Crystal, Functional, Result
SiFI3 adsorbed on Si-terminated hexagonal MoSi2(10-11), rev-vdW-DF2, "adsorption-induced change in zero-point energy 0.02 eV; net Bader charge of the adsorbate 0.02 e; work-function difference between the surface with and without the adsorbate, one adsorbate per 1.07 nm² 0.02 eV; highest adsorbate normal-mode frequency (harmonic approximation) 857 cm-1"
RuF5/Ru(0001), rev-vdW-DF2, "adsorption-induced change in zero-point energy 0.01 eV; net Bader charge of the adsorbate -1.45 e; work-function difference between the surface with and without the adsorbate, one adsorbate per 1.02 nm² 1.15 eV; highest adsorbate normal-mode frequency (harmonic approximation) 604 cm-1"
BF3/Mo(111), rev-vdW-DF2, "adsorption-induced change in zero-point energy -0.04 eV; net Bader charge of the adsorbate -0.92 e; work-function difference between the surface with and without the adsorbate, one adsorbate per 1.2 nm² 0.33 eV; highest adsorbate normal-mode frequency (harmonic approximation) 818 cm-1"